Simulation summary

r2SCAN ΔSCF on r2SCAN+rVV10 geometries run on amorphous HfO2 with 6.7 F per nm², surface Hf atom (bonded to 3 O and 4 F, and to N of the adsorbate; 2.6 Å below the adsorbate-free surface's top heavy atom) beside intact adsorbed SiMe3(NHSiMe3), coverage 0.84 per nm² (remark: its lab check passed, but had no case like this; one small patch, and a learned potential made the glass; the surface is metastable, as it has a lower form; its calibration, in a metal, may not carry over; less sure for a transition metal in a compound) finished: EB(Hf 4f7/2) (adsorbate-free surface E_vac = 0, calibrated to one experimental line) = 22.62 eV